Simulation summary

formula & symmetry & functional & result \\
\hline
ZrMoCr & #74 & r2SCAN & orbital-resolved DOS at E$_{F}$ for Zr 4d (eV⁻¹ per Zr atom) 0.55; orbital-resolved DOS at E$_{F}$ for Mo 4d (eV⁻¹ per Mo atom) 0.35; orbital-resolved DOS at E$_{F}$ for Cr 3d (eV⁻¹ per Cr atom) 0.52 \\
NbGaSb & P4/nmm & r2SCAN & orbital-resolved DOS at E$_{F}$ for Nb 4d (eV⁻¹ per Nb atom) 0.86; orbital-resolved DOS at E$_{F}$ for Ga 4s (eV⁻¹ per Ga atom) 0.013; orbital-resolved DOS at E$_{F}$ for Ga 4p (eV⁻¹ per Ga atom) 0.22; orbital-resolved DOS at E$_{F}$ for Sb 5s (eV⁻¹ per Sb atom) 0.011; orbital-resolved DOS at E$_{F}$ for Sb 5p (eV⁻¹ per Sb atom) 0.16 \\
La$_{6}$Ag$_{3}$N & #14 & r2SCAN & orbital-resolved DOS at E$_{F}$ for La 5d (eV⁻¹ per La atom) 1.07; orbital-resolved DOS at E$_{F}$ for La 4f (eV⁻¹ per La atom) 0.093; orbital-resolved DOS at E$_{F}$ for Ag 4d (eV⁻¹ per Ag atom) 0.051; orbital-resolved DOS at E$_{F}$ for N 2p (eV⁻¹ per N atom) 0.076 \\
Ta$_{3}$WMo & #12 & r2SCAN & orbital-resolved DOS at E$_{F}$ for Ta 5d (eV⁻¹ per Ta atom) 0.65; orbital-resolved DOS at E$_{F}$ for W 5d (eV⁻¹ per W atom) 0.64; orbital-resolved DOS at E$_{F}$ for Mo 4d (eV⁻¹ per Mo atom) 0.56 \\
RaSrCu$_{3}$AmO$_{7}$ & #25 & r2SCAN+U & orbital-resolved DOS at E$_{F}$ for Ra 6d (eV⁻¹ per Ra atom) 0.010; orbital-resolved DOS at E$_{F}$ for Sr 4d (eV⁻¹ per Sr atom) 0.011; orbital-resolved DOS at E$_{F}$ for Cu 3d (eV⁻¹ per Cu atom) 0.13; orbital-resolved DOS at E$_{F}$ for Am 6d (eV⁻¹ per Am atom) 0.023; orbital-resolved DOS at E$_{F}$ for Am 5f (eV⁻¹ per Am atom) 3.30; orbital-resolved DOS at E$_{F}$ for O 2p (eV⁻¹ per O atom) 0.14 \\
Mg$_{2}$TaNb$_{3}$N$_{6}$ & #12 & r2SCAN & orbital-resolved DOS at E$_{F}$ for Ta 5d (eV⁻¹ per Ta atom) 0.047; orbital-resolved DOS at E$_{F}$ for Nb 4d (eV⁻¹ per Nb atom) 0.26; orbital-resolved DOS at E$_{F}$ for N 2p (eV⁻¹ per N atom) 0.040 \\
CoNi2PdN & P4/mmm & r2SCAN & orbital-resolved DOS at E$_{F}$ for Co 3d (eV⁻¹ per Co atom) 1.13; orbital-resolved DOS at E$_{F}$ for Ni 3d (eV⁻¹ per Ni atom) 1.01; orbital-resolved DOS at E$_{F}$ for Pd 4d (eV⁻¹ per Pd atom) 0.54; orbital-resolved DOS at E$_{F}$ for N 2p (eV⁻¹ per N atom) 0.21 \\
AgGa & Pmmn & r2SCAN & orbital-resolved DOS at E$_{F}$ for Ag 4d (eV⁻¹ per Ag atom) 0.051; orbital-resolved DOS at E$_{F}$ for Ga 4s (eV⁻¹ per Ga atom) 0.096; orbital-resolved DOS at E$_{F}$ for Ga 4p (eV⁻¹ per Ga atom) 0.29 \\
Ca$_{4}$Ru & #72 & r2SCAN+rVV10 & orbital-resolved DOS at E$_{F}$ for Ca 3d (eV⁻¹ per Ca atom) 0.50; orbital-resolved DOS at E$_{F}$ for Ru 4d (eV⁻¹ per Ru atom) 0.66 \\
VMn$_{3}$P$_{4}$ & #6 & r2SCAN & orbital-resolved DOS at E$_{F}$ for V 3d (eV⁻¹ per V atom) 0.67; orbital-resolved DOS at E$_{F}$ for Mn 3d (eV⁻¹ per Mn atom) 0.61; orbital-resolved DOS at E$_{F}$ for P 3p (eV⁻¹ per P atom) 0.14 \\
MoCrCo & #74 & r2SCAN & orbital-resolved DOS at E$_{F}$ for Mo 4d (eV⁻¹ per Mo atom) 0.71; orbital-resolved DOS at E$_{F}$ for Cr 3d (eV⁻¹ per Cr atom) 0.56; orbital-resolved DOS at E$_{F}$ for Co 3d (eV⁻¹ per Co atom) 0.55 \\
SrCu2Au10 & Fmmm & r2SCAN & orbital-resolved DOS at E$_{F}$ for Sr 4d (eV⁻¹ per Sr atom) 0.25; orbital-resolved DOS at E$_{F}$ for Cu 3d (eV⁻¹ per Cu atom) 0.094; orbital-resolved DOS at E$_{F}$ for Au 5d (eV⁻¹ per Au atom) 0.067 \\
Ba4TaP4 & P42/nmc & r2SCAN+rVV10 & orbital-resolved DOS at E$_{F}$ for Ba 5d (eV⁻¹ per Ba atom) 0.41; orbital-resolved DOS at E$_{F}$ for Ta 5d (eV⁻¹ per Ta atom) 0.30; orbital-resolved DOS at E$_{F}$ for P 3p (eV⁻¹ per P atom) 0.049 \\
La$_{2}$NiPdCu & #11 & r2SCAN & orbital-resolved DOS at E$_{F}$ for La 5d (eV⁻¹ per La atom) 0.91; orbital-resolved DOS at E$_{F}$ for La 4f (eV⁻¹ per La atom) 0.082; orbital-resolved DOS at E$_{F}$ for Ni 3d (eV⁻¹ per Ni atom) 0.43; orbital-resolved DOS at E$_{F}$ for Pd 4d (eV⁻¹ per Pd atom) 0.14; orbital-resolved DOS at E$_{F}$ for Cu 3d (eV⁻¹ per Cu atom) 0.084 \\
Cs$_{3}$Ag$_{2}$SrBr$_{9}$ & #164 & r2SCAN+rVV10 & orbital-resolved DOS at E$_{F}$ for Ag 4d (eV⁻¹ per Ag atom) 0.63; orbital-resolved DOS at E$_{F}$ for Sr 4d (eV⁻¹ per Sr atom) 0.083; orbital-resolved DOS at E$_{F}$ for Br 4p (eV⁻¹ per Br atom) 0.33 \\
V$_{3}$NiGa$_{4}$ & #31 & r2SCAN & orbital-resolved DOS at E$_{F}$ for V 3d (eV⁻¹ per V atom) 0.65; orbital-resolved DOS at E$_{F}$ for Ni 3d (eV⁻¹ per Ni atom) 0.43; orbital-resolved DOS at E$_{F}$ for Ga 4s (eV⁻¹ per Ga atom) 0.016; orbital-resolved DOS at E$_{F}$ for Ga 4p (eV⁻¹ per Ga atom) 0.13 \\
La3SbP2 & Immm & r2SCAN+rVV10 & orbital-resolved DOS at E$_{F}$ for La 5d (eV⁻¹ per La atom) 0.054; orbital-resolved DOS at E$_{F}$ for La 4f (eV⁻¹ per La atom) 0.011; orbital-resolved DOS at E$_{F}$ for Sb 5s (eV⁻¹ per Sb atom) 0.00; orbital-resolved DOS at E$_{F}$ for Sb 5p (eV⁻¹ per Sb atom) 0.079; orbital-resolved DOS at E$_{F}$ for P 3p (eV⁻¹ per P atom) 0.029 \\
HfPdAl$_{2}$ & #63 & r2SCAN & orbital-resolved DOS at E$_{F}$ for Hf 5d (eV⁻¹ per Hf atom) 0.70; orbital-resolved DOS at E$_{F}$ for Pd 4d (eV⁻¹ per Pd atom) 0.14; orbital-resolved DOS at E$_{F}$ for Al 3p (eV⁻¹ per Al atom) 0.16 \\
TiAgIn2 & P4/mmm & r2SCAN & orbital-resolved DOS at E$_{F}$ for Ti 3d (eV⁻¹ per Ti atom) 0.85; orbital-resolved DOS at E$_{F}$ for Ag 4d (eV⁻¹ per Ag atom) 0.041; orbital-resolved DOS at E$_{F}$ for In 5s (eV⁻¹ per In atom) 0.017; orbital-resolved DOS at E$_{F}$ for In 5p (eV⁻¹ per In atom) 0.16 \\
Hf$_{3}$Zr$_{2}$Pt$_{2}$ & #12 & r2SCAN & orbital-resolved DOS at E$_{F}$ for Hf 5d (eV⁻¹ per Hf atom) 0.68; orbital-resolved DOS at E$_{F}$ for Zr 4d (eV⁻¹ per Zr atom) 1.05; orbital-resolved DOS at E$_{F}$ for Pt 5d (eV⁻¹ per Pt atom) 0.17 \\
NbCo$_{6}$Ga$_{5}$ & #65 & r2SCAN & orbital-resolved DOS at E$_{F}$ for Nb 4d (eV⁻¹ per Nb atom) 0.44; orbital-resolved DOS at E$_{F}$ for Co 3d (eV⁻¹ per Co atom) 0.41; orbital-resolved DOS at E$_{F}$ for Ga 4s (eV⁻¹ per Ga atom) 0.021; orbital-resolved DOS at E$_{F}$ for Ga 4p (eV⁻¹ per Ga atom) 0.13 \\
MnFeAl$_{2}$ & #123 & r2SCAN & orbital-resolved DOS at E$_{F}$ for Mn 3d (eV⁻¹ per Mn atom) 0.51; orbital-resolved DOS at E$_{F}$ for Fe 3d (eV⁻¹ per Fe atom) 0.70; orbital-resolved DOS at E$_{F}$ for Al 3p (eV⁻¹ per Al atom) 0.23 \\
AgAl & P21/m & r2SCAN & orbital-resolved DOS at E$_{F}$ for Ag 4d (eV⁻¹ per Ag atom) 0.041; orbital-resolved DOS at E$_{F}$ for Al 3p (eV⁻¹ per Al atom) 0.24 \\
Cr$_{3}$Mn & #123 & r2SCAN & orbital-resolved DOS at E$_{F}$ for Cr 3d (eV⁻¹ per Cr atom) 0.46; orbital-resolved DOS at E$_{F}$ for Mn 3d (eV⁻¹ per Mn atom) 0.25 \\
TiPd$_{8}$Ge$_{2}$ & #12 & r2SCAN & orbital-resolved DOS at E$_{F}$ for Ti 3d (eV⁻¹ per Ti atom) 0.82; orbital-resolved DOS at E$_{F}$ for Pd 4d (eV⁻¹ per Pd atom) 0.18; orbital-resolved DOS at E$_{F}$ for Ge 4s (eV⁻¹ per Ge atom) 0.065; orbital-resolved DOS at E$_{F}$ for Ge 4p (eV⁻¹ per Ge atom) 0.36 \\
Ba$_{2}$Pt$_{3}$Ga & #25 & r2SCAN & orbital-resolved DOS at E$_{F}$ for Ba 5d (eV⁻¹ per Ba atom) 0.32; orbital-resolved DOS at E$_{F}$ for Pt 5d (eV⁻¹ per Pt atom) 0.39; orbital-resolved DOS at E$_{F}$ for Ga 4s (eV⁻¹ per Ga atom) 0.079; orbital-resolved DOS at E$_{F}$ for Ga 4p (eV⁻¹ per Ga atom) 0.54 \\
Sc8Ge3AsTe4 & R-3m & r2SCAN & orbital-resolved DOS at E$_{F}$ for Sc 3d (eV⁻¹ per Sc atom) 0.33; orbital-resolved DOS at E$_{F}$ for Ge 4s (eV⁻¹ per Ge atom) 0.001; orbital-resolved DOS at E$_{F}$ for Ge 4p (eV⁻¹ per Ge atom) 0.066; orbital-resolved DOS at E$_{F}$ for As 4s (eV⁻¹ per As atom) 0.001; orbital-resolved DOS at E$_{F}$ for As 4p (eV⁻¹ per As atom) 0.032; orbital-resolved DOS at E$_{F}$ for Te 5s (eV⁻¹ per Te atom) 0.001 \\
Ba2ZrO3 & Immm & r2SCAN & orbital-resolved DOS at E$_{F}$ for Ba 5d (eV⁻¹ per Ba atom) 0.20; orbital-resolved DOS at E$_{F}$ for Zr 4d (eV⁻¹ per Zr atom) 0.24; orbital-resolved DOS at E$_{F}$ for O 2p (eV⁻¹ per O atom) 0.008 \\
Ag$_{8}$MnSe$_{6}$ & #31 & r2SCAN & orbital-resolved DOS at E$_{F}$ for Ag 4d (eV⁻¹ per Ag atom) 0.045; orbital-resolved DOS at E$_{F}$ for Mn 3d (eV⁻¹ per Mn atom) 0.26; orbital-resolved DOS at E$_{F}$ for Se 4p (eV⁻¹ per Se atom) 0.23 \\
La$_{6}$CoZnIn$_{2}$ & #148 & r2SCAN & orbital-resolved DOS at E$_{F}$ for La 5d (eV⁻¹ per La atom) 0.66; orbital-resolved DOS at E$_{F}$ for La 4f (eV⁻¹ per La atom) 0.075; orbital-resolved DOS at E$_{F}$ for Co 3d (eV⁻¹ per Co atom) 0.43; orbital-resolved DOS at E$_{F}$ for Zn 3d (eV⁻¹ per Zn atom) 0.011; orbital-resolved DOS at E$_{F}$ for In 5s (eV⁻¹ per In atom) 0.022; orbital-resolved DOS at E$_{F}$ for In 5p (eV⁻¹ per In atom) 0.22 \\
Mg$_{2}$Al & #189 & r2SCAN & orbital-resolved DOS at E$_{F}$ for Al 3p (eV⁻¹ per Al atom) 0.50 \\
Sr2Cu2SbP & P-6m2 & r2SCAN & orbital-resolved DOS at E$_{F}$ for Sr 4d (eV⁻¹ per Sr atom) 0.19; orbital-resolved DOS at E$_{F}$ for Cu 3d (eV⁻¹ per Cu atom) 0.014; orbital-resolved DOS at E$_{F}$ for Sb 5s (eV⁻¹ per Sb atom) 0.00; orbital-resolved DOS at E$_{F}$ for Sb 5p (eV⁻¹ per Sb atom) 0.081; orbital-resolved DOS at E$_{F}$ for P 3p (eV⁻¹ per P atom) 0.023 \\